Simulation summary

Q: What does DFT (PBEsol) give for tetragonal Co₂Ag [I4/mmm]?
A: The a is 2.670 Å, the lattice parameter c is 10.59 Å, the calculated density is 9.931 g cm⁻³, the avg. NN distance rNN is 2.443 Å and the shortest interatomic distance is 2.330 Å.